DFT results

a search for hops corrected in HSE06 (with a learned potential, which alone relaxed some or all structures) run on Rb2LiTlCl6 (Fm-3m, no. 225) finished: V_Cl hopping barrier E_mig for the easiest percolating pathway at the HSE06 level = 0.409 eV